First-principles data

Task: estimate the r2SCAN+SOC result for In1 Sc2 Zn1 (space group No. 225).
Answer: E_f -0.48 eV atom⁻¹